Within HSE06, Ti₃Mo₂Si₂C₇ (R3m) (-1.5% (0001) biaxial strain) is found to have a calculated band gap of 0.00 eV.
Within LDA, Ti₃Co₂Cu₃ (P-62m) is found to have a calculated band gap of 0.00 eV.
Zn₈SeTe₇ (P3m1) (-3% (10-10) biaxial strain) was studied in HSE06, where its calculated band gap equals 1.55 eV.
Within PBEsol, In₂SnGeTe₄ (P2/m) is found to have a calculated band gap of 0.00 eV.